DFT-r2SCAN gives BaSr3Cu8(BO3)8 [P222] a calculated band-gap energy of 1.50 eV.
GW (G0W0@r²SCAN) predicts that ZnIn4P4S [R3m] has a calculated band-gap energy of 1.45 eV.
DFT-r2SCAN predicts that Al2Ag2Ba [P4/nmm] has a (ρλ)_max (worst transport axis) of 29.7 ×10⁻¹⁶ Ω m².
r²SCAN+U gives VTiNaCl6 [C2/c] a hole effective mass along [100] of 12 mₑ, a m*h,b of 15 mₑ and a mh* (∥ c) of 30 mₑ.
DFT-r2SCAN predicts that Ag2Pt2La [I4/mmm] has an optical absorption per unit volume of a small spherical particle in water between 400 and 700 nm of 16 μm²/μm³ and an optical absorption per unit volume of a small spherical particle in water between 700 and 1350 nm of 7.1 μm²/μm³.
DFT-r2SCAN gives Rb3CaHg2F9 [P-3m1] a calculated direct gap Eg^dir of 2.69 eV and a calculated Eg^SOC of 2.57 eV.
r²SCAN+rVV10 gives Sn3BaS4 [Pm] an average electron effective mass of 0.37 mₑ.
DFT-r2SCAN gives LiCN (lithium cyanide) [Pnma] a lithium electric field gradient (Vzz) of -0.157 ×10²¹ V/m², an electric field gradient asymmetry η at the lithium nucleus of 0.08, a magnitude of the Li quadrupole coupling constant of 0.152 MHz, a frequency of the uppermost Li NQR line of 0.076 MHz, a carbon electric field gradient (Vzz) of -8.54 ×10²¹ V/m² and an electric field gradient asymmetry η at the carbon nucleus of 0.07.
DFT-r2SCAN predicts that Zr2O3 (zirconium sesquioxide) [Pnma] has a dE_g/dP of -1.4 meV/GPa, a calculated slope of Eg versus the natural logarithm of volume of 0.32 eV, a calculated direct-gap volume deformation potential aV of -0.16 eV and a bulk modulus of 224 GPa.
DFT-r2SCAN gives AlZnPd2Ca2 [Ibam] a (ρλ)_max (worst transport axis) of 40.0 ×10⁻¹⁶ Ω m².
r²SCAN+rVV10 predicts that NaBi2PaS6 [R3] has a Bi 6s orbital occupancy per atom of 1.9, a normalized first moment of the occupied Bi 6s projected density of states about the VBM of -9.81 eV, a Bi 6p orbital occupancy per atom of 2.1, a Pa 6d orbital occupancy per atom of 2.7, a Pa 5f orbital occupancy per atom of 1.7 and a normalized first moment of the occupied Pa 5f projected density of states about the VBM of -1.24 eV.
DFT-r2SCAN predicts that beta-cadmium oxalate has a hole mass 2° off [101] of 0.89 mₑ, a m*h,b of 5.2 mₑ and a hole mass 8° off [10−1] of 6.0 mₑ.
DFT-r2SCAN gives LiHgPO4 [P-421m] an incompressibility of 87 GPa.
DFT-r2SCAN predicts that Mn3Ti2Si4 [Cmce] has a Ti 3d orbital occupancy per atom of 3.0, a centre of gravity of the occupied Ti 3d states with respect to the Fermi energy of -1.97 eV, a Mn 3d orbital occupancy per atom of 6.0, a centre of gravity of the occupied Mn 3d states with respect to the Fermi energy of -2.10 eV, a Si 3p orbital occupancy per atom of 3.0 and a centre of gravity of the occupied Si 3p states with respect to the Fermi energy of -4.16 eV.
r²SCAN+rVV10 predicts that In2CaSe4 [I422] has a cell volume per atom of 27.3 Å³/atom.
DFT-r2SCAN gives Sc8Ge3AsTe4 [R-3m] a width of the photon-energy range with hyperbolic dispersion of 0.00 eV and an interband ε2 averaged over 800–2500 nm of 8.3.
DFT-r2SCAN gives Cr8FeZn3S16 [R3m] a bulk-to-shear modulus ratio of 2.09, a longitudinal wave velocity of 6.27 km s⁻¹, a transverse sound velocity of 3.39 km s⁻¹, an average sound speed v_avg of 3.78 km s⁻¹, a Debye temperature θD of 431 K and an amorphous limit of the lattice thermal conductivity of 1.1 W/(m K).
r²SCAN+rVV10 gives BiPt2Te3 [P-3m1] a cell volume per atom of 25.4 Å³/atom.
DFT-r2SCAN gives RhLi7O6 [R3] a calculated full band gap of the gapped spin channel of 2.95 eV.
r²SCAN+rVV10 gives C17H17BrO5 [P2_1] a cell volume per atom of 9.4 Å³/atom.
DFT-r2SCAN gives Sr2Ge2S5 [P21/c] a single-crystal elastic constant C11 of 62.4 GPa, a single-crystal elastic constant C12 of 23.5 GPa, a single-crystal elastic constant C13 of 26.7 GPa, a single-crystal elastic constant C22 of 73.0 GPa, a single-crystal elastic constant C23 of 22.3 GPa and a single-crystal elastic constant C33 of 54.7 GPa.
DFT-r2SCAN gives AlTaMn2 [P4/mmm] an average net Bader charge per Mn atom of -0.42 e, an average net Bader charge per Ta atom of 0.44 e and an average net Bader charge per Al atom of 0.41 e.
DFT-r2SCAN predicts that Y6Si2AsSe3 [C2/m] has a (ρλ)_max (worst transport axis) of 47.1 ×10⁻¹⁶ Ω m².
DFT-r2SCAN gives Ta2C (tantalum hemicarbide) [P-31m] a tantalum electric field gradient (Vzz) of -24.0 ×10²¹ V/m², an electric field gradient asymmetry η at the tantalum nucleus of 0.76, a magnitude of the Ta quadrupole coupling constant of 1837 MHz and a frequency of the uppermost Ta NQR line of 369 MHz.
DFT-r2SCAN predicts that Ni3Cu [Pmmn] has an incompressibility of 205 GPa.
DFT-HSE06 predicts that hillite (Ca2Zn(PO4)2·2H2O) has a calculated direct gap Eg^dir of 7.18 eV and a calculated Eg^SOC of 6.85 eV.
DFT-r2SCAN gives SnAgTi2 [P4/mmm] an incompressibility of 113 GPa.
DFT-r2SCAN gives MoPr2Te4O14 [P-1] a CB effective mass me* at 7° from the a* direction of 1.2 mₑ, a me* (18° from [01−1]) of 2.0 mₑ and a me* (18° from [011]) of 6.2 mₑ.
DFT-r2SCAN predicts that Ag2PdIrBa6 [R3] has a Ba 5d partial density of states at the Fermi level per eV per Ba atom of 0.74, an Ir 5d partial density of states at the Fermi level per eV per Ir atom of 0.17, a Pd 4d partial density of states at the Fermi level per eV per Pd atom of 0.060 and an Ag 4d partial density of states at the Fermi level per eV per Ag atom of 0.018.
DFT-r2SCAN predicts that PtIr3La2Ge4 [P-4m2] has a La 5d orbital occupancy per atom of 2.2, a centre of gravity of the occupied La 5d states with respect to the Fermi energy of -2.90 eV, a La 4f orbital occupancy per atom of 0.2, a centre of gravity of the occupied La 4f states with respect to the Fermi energy of -2.04 eV, an Ir 5d orbital occupancy per atom of 8.1 and a centre of gravity of the occupied Ir 5d states with respect to the Fermi energy of -2.97 eV.
DFT-r2SCAN gives Ru2PdPt3 [P4/mmm] a cell volume per atom of 14.6 Å³/atom.
DFT-r2SCAN predicts that NbPt8 [I4/mmm] has a real part of the dielectric constant at a wavelength of 633 nm of -5.9 and an absorptive part ε2 of the complex permittivity for 633 nm light of 31.